PET-MAD-S 1.6 (machine-learned potential) run on titanium zirconium nitride TiZr2N (No. 71) finished: formation energy = -1.01 eV per atom